Calculated properties

compound & symmetry & case & theory & remark & E − E(I4mm order, 40% unlike pairs) [meV atom⁻¹] \\
\hline
Nb2Ta2HfN5 & I4/mmm & I4mm configuration, 0% heteroatomic pairs & DFT-LDA & doubtful: it includes the strain energy of another functional's geometry & 14.27 \\